At the DFT-PBEsol level, substitutional palladium on the tin site in L12 SnPt$_3$ (1/8 substitution) shows a DOS within ~0.4 eV of E$_F$ of 0.615 states/eV per atom.
According to DFT-PBEsol, the ZnBaOS(110) surface [Pca2$_1$] (10.2 Å thick layer) has a γ$_{surf}$ of 0.48 J m-2.
At the vdW-DF-cx level, Se substituting for Hg in HgO [P3221] (1 in 12) (remark: doubtful: it includes the strain energy of another functional's geometry) shows a substitution energy of 1.96 eV.
At the BEEF-vdW level, substitutional bismuth on the antimony site in Sr$_4$SbTe$_3$ [Pm$\bar{3}$m] (1/4 substitution) shows a substitution energy of 0.26 eV.
At the HISS level, the ZrRb$_2$Br$_6$(111) surface [Fm$\bar{3}$m] (6.1 Å thick layer) (remark: doubtful: it includes the strain energy of another functional's geometry) shows a γ$_{surf}$ of 0.05 J m-2.
According to r2SCAN+D3(BJ), a neutral Br vacancy (3-fold site) in Sc2Br2Cl [C2/m] (30-atom cell, from the pure elements) has an energy of formation of 4.11 eV.
According to MACE-MPA-0 (machine-learned potential), Ru$_2$P$_3$N [Pm] has a formation energy per atom of -0.25 eV per atom.
According to DFT-r2SCAN, Y$_4$SiPSe$_2$ [P2/m] has an elastic Debye temperature θ$_D$ of 376.7 K.
According to DFT-HSE06, substitutional sodium on the strontium site in layered perovskite RuSr$_2$O$_4$ [I4/mmm] (1/10 substitution) has a DOS within ~0.4 eV of E$_F$ of 0.350 states/eV per atom.
At the DFT-r2SCAN level, substitutional hafnium on the zirconium site (site 1 of 2) in InZr$_3$ [I4/mmm] (1/27 substitution) shows a DOS within ~0.4 eV of E$_F$ of 0.873 states/eV per atom.
According to DFT-HSE06, the Ir$_4$BaGe$_6$(001) surface [I$\bar{4}$2m] (13.4 Å thick layer) (remark: doubtful: it includes the strain energy of another functional's geometry) has a γ$_{surf}$ of 1.11 J m-2.
According to DFT-HSE06, substitutional lead on the gallium site (site 4 of 4) in Ga$_4$In$_2$P$_5$Sb [Cm] (1/12 substitution) (remark: doubtful: it includes the strain energy of another functional's geometry) has a substitution energy of 2.14 eV.
At the AM05 level, substitutional iridium on the ruthenium site in B20 RuSi (1/16 substitution) (remark: doubtful: the smearing may have much effect on the result) shows a total magnetization of the cell of 0.002 μB and a maximum local spin moment of 0.000 μB.
At the DFT-HSE06 level, Al$_4$Cu$_3$Ru [P4/mmm] shows a DOS within ~0.4 eV of E$_F$ of 0.279 states/eV per atom.
At the DFT-PBEsol level, a neutral Te vacancy (site 2 of 2) in Y8CuTe4Se3 [R-3m] (32-atom cell) shows a DOS within ~0.4 eV of E$_F$ of 0.526 states/eV per atom.
At the DFT (LDA) level, Fe substituting for Cu (site 3 of 3) in Mg3IrCu2 [P-3m1] (1 in 12) (remark: doubtful: it includes the strain energy of another functional's geometry) shows a substitution energy of 1.29 eV.